{"formula": "ZrAgHg", "sg": "Pnma", "xc": "DFT-r2SCAN", "shear modulus of elasticity [GPa]": 37, "modulus of elasticity in tension [GPa]": 98}